Calculated properties

We ran PBE0-D3(BJ)//ωB97X-D3(BJ) on the gas-phase dissociative electron attachment e⁻ + GeCpMe3 → GeMe3 + Cp⁻ (remark: not checked against measurements) and found that its thermodynamic threshold (T = 0 K) is 0.97 eV.
When the process e⁻ + TaF2(OH) → TaF2⁻ + OH (DEA, gas phase) is calculated with CCSD(T)//ωB97X-D3(BJ) (remark: not checked against measurements; a ground state's spin is unsure), the thermodynamic threshold (T = 0 K) is 4.14 eV.
When the substitution of H2O in [SnCl2(H2O)4]²⁺ by Cl⁻ to give [SnCl3(H2O)3]⁺ in water is calculated with DLPNO-CCSD(T)/CBS//B3LYP-D4 plus ωB97M-V/SMD solvation with no outer waters (remark: the same calculation in ωB97M-V/SMD missed its lab check; the method's mean absolute error on like measurements is 9.5 log units), the log10 K_assoc at T = 25 °C is 19.0.
We ran ωB97M-V/SMD//B3LYP-D4 on the silicon nitride wet-etch step in which aqueous HF with HCl breaks the Si-N bond of the model cluster Si(OH)3-NHSiH3 (3 extra explicit H2O, [preassociated etchant] = 1 M, associative mechanism) (remark: this method missed its lab check) and found that its ΔG(separated reactants → reactant complex) at 25 °C is 4.6 kJ mol⁻¹, its ΔG_TS1 referenced to the separate reactants (Si–F bond making and H transfer, T = 25 °C) is 21.1 kJ mol⁻¹, its ΔG(INT) vs. separated reactants (adduct, 25 °C) is -25.4 kJ mol⁻¹, its relative free energy of TS2 at 25 °C (Si-N cleavage, separated reactants taken as zero) is -10.0 kJ mol⁻¹ and its product-complex free energy at 25 °C, referenced to the free reactants is -78.7 kJ mol⁻¹.
We ran transition-state theory on rev-vdW-DF2//r2SCAN+rVV10 on the reaction O-H* + MoCl5 → O-MoCl4* + HCl at a full inhibitor layer of bis(dimethylamino)dimethylsilane (bound by SiMe2(NMe2)2 + H* → SiC4H12N* + C2H7N; 1.8 per nm²) on amorphous Al2O3 with 7.2 OH/nm² (1.11 nm² slab cell, gas phase at 10 Pa) (remark: not checked against measurements; from a constrained structure, not a true saddle; one patch of a glass that a learned potential made; the slab has a lower form; the top may be a constrained point on the way into the layer; with estimated vibrations) and found that its log10 of the net rate per site in s⁻¹ at 250 °C, ignoring competing reactions is 0.5, its log10 of the net rate per site in s⁻¹ at 400 °C, ignoring competing reactions is 0.2 and its log10 of the net rate per site in s⁻¹ at 550 °C, ignoring competing reactions is 0.1.
We ran optB88-vdW//rev-vdW-DF2 on the dissociation of adsorbed C2H2 into adsorbed CHC and H on the Al/Co-terminated CoAl(110) surface (remark: not checked against measurements) and found that its reaction energy at infinite separation of the adsorbed species is 0.25 eV.
When Pbcn HfO2 (+2% biaxial strain relative to the polar phase's (111) plane, lowest-energy orientation for this phase) is calculated with r2SCAN+rVV10 (remark: not checked against measurements), the total energy relative to the ferroelectric orthorhombic (Pca2_1) film is 55.6 meV per formula unit.
When MoF6 + CH3CH(CH3)OH → Mo(CH3CH(CH3)O)F5 + HF (protonolysis, gas phase) is calculated with CCSD(T)//ωB97X-D3(BJ) (remark: the same calculation in ωB97M-V missed its lab check on transition metals' reaction enthalpies), the molar reaction enthalpy ΔrH at T = 298 K is -57.3 kJ mol⁻¹.
We ran HSE06 on an O vacancy near the interface of amorphous Al2O3 on amorphous In3GaZn2O8 (0.4 Å into the amorphous In3GaZn2O8 from interface 1) (remark: one site in one model; shallow levels aren't counted; a lower structure may be missing) and found that its q for E_VBM ≤ EF ≤ E_CBM in a-In3GaZn2O8 is 2 e.
We ran HSE06//r2SCAN+rVV10 on the reaction HF(g) → HF(surface, split or whole) on β-Si3N4(0001) slab functionalized with F (6.0 nm⁻²) and NH (6.0 nm⁻²), with HF subsequently adsorbed at 0.7 nm⁻² (surface unit cell of 1.50 nm²) (remark: not checked against measurements) and found that its integral reaction energy at this coverage, averaged from zero coverage is -0.19 eV.
We ran r2SCAN-D4/SMD//B3LYP-D4 on Si–N bond cleavage in Si(CH3)(NH2)2-NHSiH3 (a cluster model of SiCN) by H3PO4 in aqueous solution (associative pathway, 3 additional explicit waters, etchant concentration 1 mol/L) (remark: this method missed its lab check; probably overstates the barrier, as another protonated group would leave first; ωB97M-V's Si-N barriers are far below those from measured etch rates) and found that its activation free energy at 25 °C (largest rise from the reactants or any earlier minimum) is 46.7 kJ mol⁻¹ and its log₁₀(k_TST/s⁻¹) per bond (25 °C, [etchant] = 1 M) is 4.6.
We ran HSE06 on r2SCAN+rVV10 geometries on Ca and Ti co-doped wurtzite AlN (4.17% and 4.17% of cation sites, respectively) (zero stress, single Al44Ca2Ti2N48 SQS, homogeneous polarization switching via the nonpolar h-BN-like phase) (remark: not checked against measurements) and found that its ferroelectric switching barrier is 201.1 meV per formula unit.
We ran r2SCAN on r2SCAN+rVV10 geometries on a surface O atom (bonded to H and Si, and to Hf of the adsorbate; level with the adsorbate-free surface's top heavy atom) beside intact adsorbed Hf(OEt)4 on α-cristobalite SiO2(101) surface with 4.9 single silanol groups per nm² (coverage 0.61 × 10¹⁴ cm⁻²) (remark: at best metastable, as a reacted form is lower) and found that its ground-state Bader charge of O is -1.50 e and its Q_Bader of O (final state, incl. core-hole charge) is -0.91 e.
When gaseous CH3Br (partial pressure 10 Pa in 100 Pa of N2) is calculated with unimolecular rate theory on PBE0-D3(BJ) (remark: the same calculation in ωB97M-V missed its lab check on main-group rates), the log k upper limit (base 10, k in s⁻¹) for total one-step unimolecular decomposition at 100 °C is -27.6, the log k upper limit (base 10, k in s⁻¹) for total one-step unimolecular decomposition at 200 °C is -19.3, the log k upper limit (base 10, k in s⁻¹) for total one-step unimolecular decomposition at 300 °C is -13.9 and the log k upper limit (base 10, k in s⁻¹) for total one-step unimolecular decomposition at 400 °C is -10.1.
When the reaction C2H5* → H* + C2H4(g) (β-hydride elimination; the group's β H atom goes to a surface Ge atom that is two bonds from its site) at the two atoms of one dimer (Ge-C2H5 and Ge-H) on otherwise clean Ge(001)-2×1 (2.56 nm² cell) is calculated with transition-state theory on r2SCAN+rVV10 (remark: not checked against measurements; the products lie above the transition state), the common logarithm of the reaction rate constant over the barrier (s⁻¹) at T = 300 °C is -1.6, the common logarithm of the reaction rate constant over the barrier (s⁻¹) at T = 400 °C is 0.7 and the common logarithm of the reaction rate constant over the barrier (s⁻¹) at T = 500 °C is 2.3.
When Ni interstitial at the interstitial-type Frank partial dislocation in cubic elemental silicon (space group Fd-3m) (Burgers vector 1/3⟨111⟩, line along ⟨110⟩, fault plane (111), core structure: 5/7 ring, with every atom fourfold, one defect per 15.4 Å of line) is calculated with dielectric-dependent r2SCAN hybrid on r2SCAN geometries (remark: the same calculation in r2SCAN missed its lab check), the segregation energy to the dislocation for charge state 0, sign chosen so that positive means attraction is 0.76 eV.